First-principles data

With r2SCAN meta-GGA, we obtain for hexagonal Nb4GaC3 (P63/mmc, hexagonal) a formation energy from the elements of -0.66 eV/atom. With r2SCAN meta-GGA, we obtain for cubic MnCo3 (Fm-3m, cubic) a formation energy from the elements of -0.10 eV/atom. Calculations on tetragonal Ta3Pd2 (I4/mmm, tetragonal) with r2SCAN meta-GGA yield a formation energy from the elements of -0.31 eV/atom. Calculations on monoclinic LaIn7Ga24O48 (Cm, monoclinic) with B3LYP yield a formation energy from the elements of -1.90 eV/atom. Calculations on triclinic K2Cu3Ge5O14 (P-1, triclinic) with r2SCAN+U yield a formation energy from the elements of -1.69 eV/atom. Calculations on orthorhombic Ti3Ta2MoB4 (Amm2, orthorhombic) with r2SCAN meta-GGA yield a formation energy from the elements of -0.71 eV/atom. Calculations on orthorhombic Mn4Al3B2 (Cmmm, orthorhombic) with r2SCAN meta-GGA yield a formation energy from the elements of -0.33 eV/atom. With r2SCANh, we obtain for Bi3GaSi6O18 (P3) a formation energy from the elements of -2.45 eV/atom.